amorphous In-Ga-O with In:Ga = 1:1, Ga atom (bonded to 4 O; 1.66 Å from the defect) at an O vacancy with one H 4.3 Å away (charge -1; as H on metal; the missing O was bonded to 1 In and 2 Ga; the metals nearest to the vacant site are Ga at 1.6 Å, Ga at 1.7 Å, In at 1.8 Å, Ga at 2.7 Å and Ga at 4.2 Å)
functional: r2SCAN meta-GGA
remark: not checked against measurements; a learned potential made the glass; metals trap two of the electrons, and in HSE06 such forms are almost never as stable as charge +1; without the cell's charged background, about 0.2 eV higher per unit of positive charge; with the core hole its sign may differ
initial-state chemical shift of the Ga 1s binding energy from its mean in the defect-free film: 0.07 eV
initial-state contribution to the Ga 1s binding energy shift, referenced to the same atom with no defect present: 0.05 eV

amorphous In-Ga oxide (In:Ga = 1:5), Ga atom (bonded to 4 O; 3.60 Å from the defect) at interstitial H (charge +1; as a hydroxyl; nearest metals Ga at 2.4 Å, Ga at 2.5 Å, Ga at 2.7 Å, Ga at 2.7 Å and In at 3.5 Å)
functional: r2SCAN meta-GGA
remark: not checked against measurements; a learned potential made the glass; includes a lasting rearrangement of the glass; without the cell's charged background, about 0.2 eV higher per unit of positive charge; with the core hole its sign may differ
initial-state chemical shift of the Ga 1s binding energy from its mean in the defect-free film: 0.41 eV
initial-state contribution to the Ga 1s binding energy shift, referenced to the same atom with no defect present: 0.13 eV

a-In–Ga–Zn–O with cation ratio In:Ga:Zn = 1:2:1, Ga atom (with a share of the trapped electrons; neighbours O at 1.82, 1.88 and 1.97 Å; nearest metal Ga at 2.44 Å; 1.87 Å from the defect) at an O vacancy (charge 0; the missing O was bonded to 2 Ga and 1 Zn; nearest metals Ga at 1.6 Å, Ga at 1.9 Å, Zn at 2.6 Å, Ga at 3.0 Å and Ga at 3.1 Å)
functional: r2SCAN meta-GGA
remark: not checked against measurements; a learned potential made the glass; with the core hole its sign may differ
initial-state chemical shift of the Ga 1s binding energy from its mean in the defect-free film: 0.19 eV
initial-state contribution to the Ga 1s binding energy shift, referenced to the same atom with no defect present: 0.19 eV

amorphous Ga-Zn-O with Ga:Zn = 2:1, Ga atom (bonded to 4 O; 2.69 Å from the defect) at an O vacancy with one H 2.3 Å away (charge -1; as H on metal; the missing O was bonded to 2 Ga and 1 Zn; the metals nearest to the vacant site are Zn at 1.2 Å, Ga at 1.7 Å, Ga at 2.5 Å, Ga at 3.0 Å and Ga at 3.1 Å)
functional: r2SCAN meta-GGA
remark: not checked against measurements; a learned potential made the glass; metals trap two of the electrons; without the cell's charged background, about 0.2 eV higher per unit of positive charge; with the core hole its sign may differ
initial-state chemical shift of the Ga 1s binding energy from its mean in the defect-free film: 0.07 eV
initial-state contribution to the Ga 1s binding energy shift, referenced to the same atom with no defect present: -0.09 eV